DFT results

When Ta2WS6 in C2/m is calculated with r2SCAN+rVV10, the electrons per atom (filled shells, Ta 5d) is 3.7, the electrons per atom (filled shells, W 5d) is 5.0, the band centre from the Fermi level (filled shells, W 5d) is -3.35 eV, the electrons per atom (filled shells, S 3p) is 4.4 and the band centre from the Fermi level (filled shells, S 3p) is -3.70 eV.
When La4Sb2O in P21/m is calculated with r2SCAN+rVV10, the electrons per atom (filled shells, La 5d) is 2.0, the band centre from the Fermi level (filled shells, La 5d) is -2.25 eV, the electrons per atom (filled shells, La 4f) is 0.2, the band centre from the Fermi level (filled shells, La 4f) is -2.17 eV, the electrons per atom (filled shells, Sb 5s) is 1.5 and the band centre from the Fermi level (filled shells, Sb 5s) is -9.29 eV.